With r2SCAN meta-GGA, we obtain for a pair made of an Y atom occupying an Al lattice site and H in an interstitial position in wurtzite aluminum nitride (space group P63mc) (charge -1, atom: N with 3 Al at 1.82 to 1.88 Å and 1 Y at 2.18 Å, 2.2 Å from the defect) a net Bader charge on N in the ground state of -2.26 e and a Δq_Bader(N) relative to the pristine bulk of 0.14 e.